Relaxed structures from a DFT study of interstitial Cl at the ⟨100⟩ edge dislocation in Mo (Im-3m)

They can include metastable forms and reference structures, such as a clean host or a free molecule. Learned potentials proposed many of the starting structures, and made any amorphous part.

The defect in the dipole's cell (ClMo588), relaxed in PBEsol with the first 384 atoms held:
589
Lattice="33.1361 0 0 0.0801 30.9729 2.2131 0 0 8.8525" pbc="T T T"
Mo 2.434 0.115 2.214
Mo 15.677 0.063 2.215
Mo 5.752 0.269 2.214
Mo 12.323 0.321 2.215
Mo 9.05 0.395 2.215
Mo 30.522 2.029 2.214
Mo 17.471 2.063 2.214
Mo 0.67 2.172 2.214
Mo 3.99 2.324 2.214
Mo 14.122 2.3 2.215
Mo 7.349 2.524 2.214
Mo 10.694 2.629 2.215
Mo 22.416 4.029 2.215
Mo 25.617 4.036 2.215
Mo 19.206 4.133 2.215
Mo 28.83 4.128 2.214
Mo 15.973 4.303 2.215
Mo 32.056 4.253 2.214
Mo 2.166 4.386 2.214
Mo 5.458 4.538 2.214
Mo 12.685 4.525 2.216
Mo 8.857 4.796 2.215
Mo 24.039 6.228 2.215
Mo 20.884 6.273 2.215
Mo 27.196 6.273 2.215
Mo 17.724 6.394 2.215
Mo 30.359 6.372 2.214
Mo 0.39 6.494 2.215
Mo 3.573 6.622 2.215
Mo 11.289 6.626 2.218
Mo 14.548 6.554 2.215
Mo 6.757 6.777 2.215
Mo 19.416 8.543 2.215
Mo 22.511 8.459 2.215
Mo 25.614 8.457 2.215
Mo 28.721 8.528 2.214
Mo 31.82 8.642 2.214
Mo 16.344 8.687 2.215
Mo 1.76 8.773 2.214
Mo 13.34 8.846 2.216
Mo 4.787 8.926 2.214
Mo 7.712 9.121 2.216
Mo 10.466 9.086 2.216
Mo 21.018 10.728 2.215
Mo 24.078 10.677 2.214
Mo 27.144 10.715 2.214
Mo 30.202 10.817 2.214
Mo 17.98 10.856 2.215
Mo 0.104 10.951 2.214
Mo 14.979 11.032 2.215
Mo 3.113 11.105 2.214
Mo 12.019 11.245 2.215
Mo 6.087 11.284 2.215
Mo 9.059 11.44 2.216
Mo 22.566 12.93 2.214
Mo 25.606 12.921 2.214
Mo 19.54 13.039 2.215
Mo 28.644 13.005 2.214
Mo 31.664 13.139 2.214
Mo 16.539 13.212 2.215
Mo 1.531 13.295 2.214
Mo 13.554 13.409 2.215
Mo 4.524 13.46 2.214
Mo 7.526 13.598 2.215
Mo 10.556 13.59 2.215
Mo 33.128 15.487 2.214
Mo 2.993 15.645 2.214
Mo 15.066 15.583 2.214
Mo 6.005 15.781 2.215
Mo 9.036 15.83 2.215
Mo 12.066 15.757 2.214
Mo 1.456 17.835 2.215
Mo 13.58 17.935 2.214
Mo 4.477 17.969 2.215
Mo 10.555 18.044 2.214
Mo 7.514 18.054 2.215
Mo 2.918 20.157 2.215
Mo 12.102 20.246 2.214
Mo 5.977 20.26 2.215
Mo 9.043 20.297 2.214
Mo 4.4 22.446 2.214
Mo 7.506 22.517 2.214
Mo 10.61 22.515 2.213
Mo 2.761 24.602 2.214
Mo 5.925 24.702 2.214
Mo 9.081 24.747 2.214
Mo 12.236 24.702 2.214
Mo 4.29 26.847 2.214
Mo 7.504 26.938 2.214
Mo 10.705 26.945 2.214
Mo 2.599 28.945 2.214
Mo 5.874 29.08 2.214
Mo 12.366 29.101 2.214
Mo 9.124 29.161 2.214
Mo 0.778 0.038 4.427
Mo 4.091 0.192 4.427
Mo 13.983 0.196 4.428
Mo 7.407 0.346 4.428
Mo 10.68 0.395 4.428
Mo 32.161 2.1 4.427
Mo 2.322 2.247 4.427
Mo 15.801 2.174 4.428
Mo 5.661 2.414 4.427
Mo 12.339 2.514 4.428
Mo 9 2.595 4.428
Mo 24.013 4.018 4.428
Mo 20.811 4.069 4.428
Mo 27.222 4.077 4.428
Mo 17.583 4.215 4.428
Mo 30.44 4.188 4.428
Mo 0.538 4.319 4.428
Mo 14.342 4.405 4.428
Mo 3.791 4.456 4.427
Mo 7.144 4.661 4.428
Mo 10.455 4.899 4.429
Mo 22.459 6.238 4.428
Mo 25.615 6.241 4.428
Mo 19.301 6.326 4.428
Mo 28.774 6.317 4.427
Mo 31.938 6.432 4.428
Mo 16.128 6.475 4.428
Mo 1.97 6.557 4.427
Mo 12.932 6.615 4.43
Mo 5.148 6.69 4.428
Mo 8.415 6.878 4.427
Mo 24.06 8.447 4.428
Mo 20.96 8.493 4.428
Mo 27.167 8.486 4.428
Mo 17.872 8.609 4.428
Mo 30.271 8.582 4.427
Mo 0.225 8.705 4.427
Mo 3.281 8.844 4.428
Mo 14.824 8.769 4.429
Mo 11.86 8.926 4.429
Mo 6.259 9.002 4.428
Mo 9.098 9.301 4.43
Mo 22.546 10.692 4.428
Mo 25.611 10.685 4.427
Mo 19.496 10.786 4.428
Mo 28.675 10.76 4.427
Mo 16.474 10.94 4.428
Mo 31.725 10.88 4.427
Mo 1.613 11.026 4.427
Mo 13.495 11.123 4.428
Mo 4.602 11.191 4.428
Mo 7.555 11.398 4.428
Mo 10.557 11.389 4.429
Mo 24.086 12.912 4.427
Mo 21.05 12.973 4.428
Mo 27.127 12.953 4.427
Mo 18.036 13.118 4.428
Mo 30.156 13.068 4.427
Mo 0.031 13.216 4.427
Mo 15.046 13.31 4.428
Mo 3.028 13.378 4.427
Mo 6.022 13.54 4.428
Mo 12.062 13.508 4.428
Mo 9.043 13.622 4.428
Mo 31.628 15.407 4.428
Mo 16.56 15.487 4.427
Mo 1.492 15.567 4.427
Mo 4.498 15.715 4.428
Mo 13.567 15.676 4.427
Mo 7.518 15.821 4.428
Mo 10.553 15.811 4.428
Mo 33.089 17.759 4.428
Mo 2.965 17.906 4.428
Mo 5.994 18.022 4.428
Mo 12.071 18.002 4.427
Mo 9.035 18.062 4.428
Mo 1.396 20.094 4.428
Mo 4.446 20.214 4.428
Mo 13.624 20.189 4.427
Mo 7.51 20.289 4.427
Mo 10.575 20.283 4.427
Mo 2.85 22.392 4.428
Mo 5.954 22.488 4.427
Mo 9.06 22.527 4.427
Mo 12.161 22.481 4.427
Mo 4.346 24.657 4.427
Mo 7.506 24.734 4.427
Mo 10.661 24.736 4.427
Mo 2.68 26.786 4.427
Mo 5.898 26.898 4.427
Mo 12.31 26.905 4.427
Mo 9.107 26.956 4.427
Mo 0.96 28.874 4.427
Mo 4.24 29.016 4.427
Mo 14.005 29.014 4.428
Mo 7.503 29.132 4.427
Mo 10.745 29.151 4.428
Mo 32.342 30.936 4.427
Mo 2.434 0.115 6.641
Mo 15.677 0.063 6.641
Mo 5.753 0.269 6.64
Mo 12.323 0.321 6.641
Mo 9.05 0.395 6.641
Mo 30.522 2.029 6.641
Mo 17.471 2.063 6.641
Mo 0.67 2.172 6.641
Mo 3.99 2.324 6.64
Mo 14.122 2.3 6.641
Mo 7.349 2.524 6.641
Mo 10.694 2.629 6.641
Mo 22.416 4.029 6.641
Mo 25.617 4.036 6.641
Mo 19.206 4.133 6.641
Mo 28.83 4.128 6.641
Mo 15.973 4.303 6.641
Mo 32.056 4.253 6.641
Mo 2.166 4.386 6.641
Mo 5.458 4.538 6.64
Mo 12.685 4.525 6.642
Mo 8.857 4.797 6.641
Mo 24.039 6.228 6.641
Mo 20.884 6.273 6.641
Mo 27.196 6.273 6.641
Mo 17.724 6.394 6.641
Mo 30.359 6.372 6.64
Mo 0.39 6.494 6.641
Mo 3.573 6.622 6.641
Mo 11.289 6.626 6.643
Mo 14.548 6.554 6.642
Mo 6.757 6.777 6.641
Mo 19.416 8.543 6.641
Mo 22.511 8.459 6.641
Mo 25.614 8.457 6.641
Mo 28.721 8.528 6.641
Mo 31.82 8.642 6.64
Mo 16.344 8.687 6.642
Mo 1.76 8.773 6.64
Mo 13.34 8.846 6.643
Mo 4.787 8.926 6.641
Mo 7.712 9.121 6.642
Mo 10.466 9.086 6.643
Mo 21.018 10.728 6.641
Mo 24.078 10.677 6.641
Mo 27.144 10.715 6.64
Mo 30.202 10.817 6.64
Mo 17.98 10.856 6.641
Mo 0.104 10.951 6.64
Mo 14.979 11.032 6.641
Mo 3.113 11.105 6.64
Mo 12.019 11.245 6.641
Mo 6.087 11.284 6.641
Mo 9.059 11.44 6.642
Mo 22.566 12.93 6.641
Mo 25.606 12.921 6.64
Mo 19.54 13.039 6.641
Mo 28.644 13.005 6.64
Mo 31.664 13.139 6.64
Mo 16.539 13.212 6.641
Mo 1.531 13.295 6.64
Mo 13.554 13.409 6.641
Mo 4.524 13.46 6.64
Mo 7.526 13.598 6.641
Mo 10.556 13.59 6.641
Mo 33.128 15.487 6.64
Mo 2.993 15.645 6.641
Mo 15.066 15.583 6.64
Mo 6.005 15.781 6.641
Mo 9.036 15.83 6.641
Mo 12.066 15.757 6.641
Mo 1.456 17.835 6.641
Mo 13.58 17.935 6.64
Mo 4.477 17.969 6.641
Mo 10.555 18.044 6.64
Mo 7.514 18.054 6.641
Mo 2.918 20.157 6.641
Mo 12.102 20.246 6.64
Mo 5.977 20.26 6.641
Mo 9.043 20.297 6.64
Mo 4.4 22.446 6.641
Mo 7.506 22.517 6.64
Mo 10.61 22.515 6.64
Mo 2.761 24.602 6.641
Mo 5.925 24.702 6.64
Mo 9.081 24.747 6.64
Mo 12.236 24.702 6.64
Mo 4.29 26.847 6.64
Mo 7.504 26.938 6.64
Mo 10.705 26.945 6.64
Mo 2.599 28.945 6.64
Mo 5.874 29.08 6.64
Mo 12.366 29.101 6.641
Mo 9.124 29.161 6.64
Mo 0.778 0.038 8.854
Mo 4.091 0.192 8.854
Mo 13.983 0.196 8.854
Mo 7.407 0.346 8.854
Mo 10.68 0.395 8.855
Mo 32.161 2.1 8.854
Mo 2.322 2.247 8.854
Mo 15.801 2.174 8.855
Mo 5.661 2.414 8.854
Mo 12.339 2.514 8.855
Mo 9 2.595 8.855
Mo 24.013 4.018 8.855
Mo 20.811 4.069 8.854
Mo 27.222 4.077 8.854
Mo 17.583 4.215 8.854
Mo 30.44 4.188 8.854
Mo 0.538 4.319 8.854
Mo 14.341 4.405 8.855
Mo 3.791 4.456 8.854
Mo 7.144 4.661 8.855
Mo 10.456 4.897 8.856
Mo 22.459 6.238 8.855
Mo 25.615 6.241 8.855
Mo 19.301 6.326 8.855
Mo 28.774 6.317 8.854
Mo 31.938 6.432 8.855
Mo 16.128 6.475 8.855
Mo 1.97 6.557 8.854
Mo 12.932 6.615 8.857
Mo 5.148 6.69 8.855
Mo 8.415 6.878 8.854
Mo 24.06 8.447 8.855
Mo 20.96 8.493 8.855
Mo 27.167 8.486 8.854
Mo 17.872 8.609 8.855
Mo 30.271 8.582 8.854
Mo 0.225 8.705 8.854
Mo 3.281 8.844 8.854
Mo 14.824 8.769 8.856
Mo 11.86 8.926 8.856
Mo 6.259 9.002 8.855
Mo 9.098 9.301 8.856
Mo 22.546 10.692 8.854
Mo 25.611 10.685 8.854
Mo 19.496 10.786 8.855
Mo 28.675 10.76 8.854
Mo 16.474 10.94 8.855
Mo 31.725 10.88 8.854
Mo 1.613 11.026 8.854
Mo 13.495 11.123 8.855
Mo 4.602 11.192 8.854
Mo 7.555 11.398 8.854
Mo 10.557 11.389 8.855
Mo 24.086 12.912 8.854
Mo 21.05 12.973 8.854
Mo 27.127 12.953 8.854
Mo 18.036 13.118 8.855
Mo 30.156 13.068 8.854
Mo 0.031 13.216 8.854
Mo 15.046 13.31 8.855
Mo 3.028 13.378 8.854
Mo 6.022 13.54 8.855
Mo 12.062 13.508 8.855
Mo 9.043 13.622 8.855
Mo 31.628 15.407 8.854
Mo 16.56 15.487 8.854
Mo 1.492 15.567 8.854
Mo 4.498 15.715 8.855
Mo 13.567 15.676 8.854
Mo 7.518 15.821 8.855
Mo 10.553 15.811 8.854
Mo 33.089 17.759 8.855
Mo 2.965 17.906 8.854
Mo 5.994 18.022 8.855
Mo 12.071 18.002 8.854
Mo 9.035 18.062 8.854
Mo 1.396 20.094 8.855
Mo 4.446 20.214 8.854
Mo 13.624 20.189 8.854
Mo 7.51 20.289 8.854
Mo 10.575 20.283 8.854
Mo 2.85 22.392 8.854
Mo 5.954 22.488 8.854
Mo 9.06 22.527 8.854
Mo 12.161 22.481 8.854
Mo 4.346 24.657 8.854
Mo 7.506 24.734 8.854
Mo 10.661 24.736 8.853
Mo 2.68 26.786 8.854
Mo 5.898 26.898 8.854
Mo 12.31 26.905 8.854
Mo 9.107 26.956 8.854
Mo 0.96 28.874 8.854
Mo 4.24 29.016 8.854
Mo 14.005 29.014 8.854
Mo 7.503 29.132 8.854
Mo 10.745 29.151 8.854
Mo 32.342 30.936 8.854
Mo 24.084 26.226 2.002
Mo 24.005 1.817 2.211
Mo 20.755 1.894 2.213
Mo 27.247 1.886 2.213
Mo 24.085 15.141 2.216
Mo 21.056 15.213 2.215
Mo 27.118 15.186 2.215
Mo 30.128 15.327 2.215
Mo 18.056 15.388 2.216
Mo 22.567 17.379 2.22
Mo 25.598 17.36 2.22
Mo 28.606 17.502 2.217
Mo 19.566 17.556 2.215
Mo 31.595 17.674 2.216
Mo 16.58 17.76 2.215
Mo 24.079 19.505 2.22
Mo 21.107 19.707 2.221
Mo 27.057 19.662 2.222
Mo 18.144 19.931 2.215
Mo 30.02 19.857 2.217
Mo 33.023 20.021 2.216
Mo 15.138 20.115 2.214
Mo 22.671 21.804 2.206
Mo 25.501 21.751 2.209
Mo 28.373 22.038 2.216
Mo 19.787 22.098 2.215
Mo 31.376 22.199 2.216
Mo 1.307 22.332 2.215
Mo 16.773 22.282 2.214
Mo 13.704 22.429 2.214
Mo 21.685 24.242 2.173
Mo 26.445 24.188 2.182
Mo 29.586 24.343 2.212
Mo 18.545 24.411 2.211
Mo 32.743 24.481 2.215
Mo 15.388 24.578 2.214
Mo 27.668 26.41 2.214
Mo 20.443 26.458 2.213
Mo 30.958 26.588 2.214
Mo 1.066 26.723 2.215
Mo 17.156 26.671 2.214
Mo 13.916 26.841 2.214
Mo 22.393 28.431 2.204
Mo 25.742 28.418 2.206
Mo 29.119 28.637 2.216
Mo 18.994 28.691 2.215
Mo 32.447 28.802 2.214
Mo 15.649 28.91 2.214
Mo 24.074 30.578 2.207
Mo 20.782 30.7 2.216
Mo 27.358 30.679 2.216
Mo 17.434 30.92 2.215
Mo 30.677 30.856 2.215
Cl 24.064 23.977 2.941
Mo 22.381 1.838 4.424
Mo 25.624 1.836 4.425
Mo 19.111 1.978 4.427
Mo 28.879 1.956 4.428
Mo 25.603 15.149 4.431
Mo 22.568 15.162 4.431
Mo 19.555 15.297 4.43
Mo 28.624 15.254 4.43
Mo 24.082 17.351 4.437
Mo 27.106 17.423 4.429
Mo 21.062 17.458 4.428
Mo 30.097 17.59 4.43
Mo 18.076 17.66 4.429
Mo 15.085 17.854 4.427
Mo 22.578 19.589 4.438
Mo 25.582 19.565 4.44
Mo 19.632 19.842 4.434
Mo 28.532 19.781 4.435
Mo 31.516 19.944 4.429
Mo 16.646 20.029 4.428
Mo 24.081 21.654 4.43
Mo 21.276 22.014 4.439
Mo 26.884 21.966 4.443
Mo 29.859 22.118 4.428
Mo 18.292 22.191 4.425
Mo 32.904 22.269 4.429
Mo 15.243 22.362 4.427
Mo 20.138 24.319 4.417
Mo 27.993 24.268 4.416
Mo 31.151 24.415 4.43
Mo 1.182 24.544 4.427
Mo 16.98 24.498 4.428
Mo 13.816 24.648 4.426
Mo 22.163 26.296 4.439
Mo 25.959 26.269 4.445
Mo 29.324 26.506 4.424
Mo 18.792 26.569 4.423
Mo 32.583 26.657 4.427
Mo 15.532 26.76 4.427
Mo 24.067 28.325 4.407
Mo 20.707 28.542 4.421
Mo 27.417 28.51 4.422
Mo 30.788 28.726 4.425
Mo 17.317 28.804 4.425
Mo 22.436 30.619 4.416
Mo 25.711 30.61 4.418
Mo 19.115 30.808 4.425
Mo 29.018 30.772 4.426
Mo 24.069 24.138 5.358
Mo 24.005 1.817 6.637
Mo 20.754 1.894 6.638
Mo 27.248 1.886 6.638
Mo 24.085 15.143 6.643
Mo 21.058 15.217 6.642
Mo 27.117 15.19 6.642
Mo 30.129 15.326 6.641
Mo 18.056 15.387 6.641
Mo 22.571 17.391 6.645
Mo 25.595 17.372 6.645
Mo 28.601 17.509 6.643
Mo 19.57 17.562 6.642
Mo 31.592 17.676 6.641
Mo 16.583 17.761 6.64
Mo 24.08 19.566 6.65
Mo 21.109 19.713 6.648
Mo 27.054 19.671 6.648
Mo 18.14 19.935 6.642
Mo 30.023 19.861 6.643
Mo 33.023 20.021 6.642
Mo 15.137 20.114 6.64
Mo 19.789 22.109 6.643
Mo 28.365 22.05 6.645
Mo 31.376 22.196 6.641
Mo 1.307 22.332 6.641
Mo 16.772 22.281 6.64
Mo 13.703 22.429 6.64
Mo 29.596 24.344 6.635
Mo 18.535 24.413 6.634
Mo 32.746 24.482 6.641
Mo 15.385 24.579 6.64
Mo 27.698 26.427 6.642
Mo 20.423 26.469 6.642
Mo 30.96 26.591 6.641
Mo 1.066 26.723 6.641
Mo 17.155 26.674 6.641
Mo 13.917 26.841 6.641
Mo 22.346 28.476 6.634
Mo 25.785 28.458 6.637
Mo 29.134 28.643 6.639
Mo 18.982 28.696 6.638
Mo 32.448 28.804 6.64
Mo 15.648 28.911 6.641
Mo 24.074 30.583 6.627
Mo 20.779 30.7 6.635
Mo 27.36 30.679 6.635
Mo 17.432 30.921 6.639
Mo 30.678 30.858 6.639
Mo 22.7 21.902 6.671
Mo 25.455 21.875 6.668
Mo 26.427 24.224 6.667
Mo 21.701 24.258 6.661
Mo 24.06 26.269 6.663
Mo 24.065 24.219 8.29
Mo 21.267 22.009 8.847
Mo 26.894 21.958 8.846
Mo 22.16 26.285 8.832
Mo 25.96 26.256 8.836
Mo 24.065 28.377 8.823
Mo 22.381 1.841 8.851
Mo 25.623 1.839 8.852
Mo 19.113 1.976 8.852
Mo 28.878 1.954 8.853
Mo 22.569 15.165 8.854
Mo 25.603 15.152 8.854
Mo 19.555 15.296 8.853
Mo 28.624 15.254 8.852
Mo 24.082 17.353 8.854
Mo 27.105 17.426 8.859
Mo 21.063 17.461 8.858
Mo 30.098 17.589 8.855
Mo 18.076 17.658 8.855
Mo 15.085 17.854 8.854
Mo 22.582 19.592 8.86
Mo 25.578 19.565 8.858
Mo 19.629 19.837 8.854
Mo 28.535 19.776 8.855
Mo 31.518 19.943 8.854
Mo 16.645 20.028 8.854
Mo 24.085 21.715 8.885
Mo 29.862 22.117 8.855
Mo 18.289 22.189 8.853
Mo 32.905 22.269 8.854
Mo 15.242 22.362 8.853
Mo 20.129 24.316 8.865
Mo 28.005 24.265 8.868
Mo 31.153 24.414 8.853
Mo 1.183 24.544 8.855
Mo 16.979 24.497 8.853
Mo 13.815 24.648 8.854
Mo 29.329 26.509 8.856
Mo 18.788 26.573 8.853
Mo 32.584 26.657 8.854
Mo 15.531 26.76 8.853
Mo 27.43 28.523 8.855
Mo 20.695 28.557 8.855
Mo 30.79 28.729 8.855
Mo 17.314 28.807 8.855
Mo 22.432 30.627 8.855
Mo 25.715 30.618 8.856
Mo 19.116 30.809 8.853
Mo 29.018 30.773 8.853
